With HSE06 hybrid DFT, we obtain for TaMoN2 (P-6m2) a calculated band gap of 0.00 eV.
Calculations on cubic Sn1 Ti3 (Pm3̄m) (+2.4% biaxial strain in the (110) plane, other dimensions held) with HSE06 hybrid DFT yield a calculated band gap of 0.00 eV.
Calculations on monoclinic F10 In2 Sn1 Zr1 (C2/m) with HSE06 hybrid DFT yield a calculated band gap of 3.45 eV.
Calculations on triclinic Al1 Ga3 In2 Se6 (P1) (P1 order) with r²SCAN+D3(BJ) yield a calculated band gap of 1.31 eV.
Calculations on rhombohedral Bi1 F6 Tl1 (R3̄) with HSE06 hybrid DFT yield a calculated band gap of 3.95 eV.
Calculations on orthorhombic Br2 Cr2 O1 Se1 (Pmmn) (at 1 GPa) with GW (G0W0 from r²SCAN) yield a calculated band gap of 1.35 eV.
Calculations on XeF2 (I4/mmm) with HSE06+D3 yield a calculated band gap of 4.78 eV.
With HISS, we obtain for monoclinic C₁₈H₈N₄S₂ (C2/m) (at 1 GPa) a calculated band gap of 1.73 eV.
Calculations on monoclinic Al3 B1 N1 P3 (Cm) (+2% biaxial strain in the (010) plane) with r2SCAN meta-GGA yield a calculated band gap of 0.27 eV.
Calculations on trigonal ordered TaSnS₃.₅Se₀.₅ (P3m1) (at 0.5 GPa) with HSE06+D3(BJ) yield a calculated band gap of 0.00 eV.
Calculations on monoclinic Nb4 Ni9 Ti2 (Cm) with HSE06 hybrid DFT yield a calculated band gap of 0.00 eV.
Calculations on MgSnBi2 (P4/mmm) with DFT-LDA yield a calculated band gap of 0.00 eV.
With r2SCAN meta-GGA, we obtain for orthorhombic Cu2 Hg1 Se4 Sn1 (Fmm2) a calculated band gap of 0.00 eV. When Cu2 Hg1 Se4 Sn1 (stannite, I-42m) is measured, the band gap is 0.17 eV (300 K, direct).
Calculations on triclinic C₃₄H₄₄ (P1̄) (at 1.5 GPa) with DFT-LDA yield a calculated band gap of 1.43 eV.
Calculations on rhombohedral Cd1 Pb4 S4 Se1 (R3m) (+0.75% uniaxial strain along [11-20]) with HSE06 hybrid DFT yield a calculated band gap of 1.03 eV.
Calculations on Ru2Co11NiZn2 (I4/mmm) (+2% biaxial strain in the (001) plane) with DFT-LDA yield a calculated band gap of 0.00 eV.
With HSE06 hybrid DFT, we obtain for orthorhombic ordered In₀.₄Al₀.₆As₀.₆Sb₀.₄ (Imm2) (+0.5% biaxial strain in the (001) plane) a calculated band gap of 1.04 eV.
With HSE06 hybrid DFT, we obtain for Sr2VGeO6 (Fm-3m) (remark: doubtful: the cells may differ in a second way, such as a distortion that only some of them made, so their differences needn't come from the stated change) a calculated band gap of 0.00 eV.
With PBEsol+D3, we obtain for monoclinic Bi1 Lu1 O6 Sr2 (C2/m) (-1.6% biaxial strain in the (010) plane) a calculated band gap of 2.06 eV.
With evGW0@PBEsol, we obtain for GaBr2 (C2/m) a calculated band gap of 4.39 eV.
Calculations on In3GaV4O16 (C2) with HSE06 hybrid DFT yield a calculated band gap of 3.12 eV.
With HSE06 hybrid DFT, we obtain for ZrV2WN2 (P4mm) a calculated band gap of 0.00 eV.
With HSE06 hybrid DFT, we obtain for V2B (I4/mcm) (at 20 GPa) a calculated band gap of 0.00 eV.
With HSE06 hybrid DFT, we obtain for rhombohedral Ba1 Ni1 O8 Te2 (R3̄) (spins up-up-down) a calculated band gap of 2.45 eV.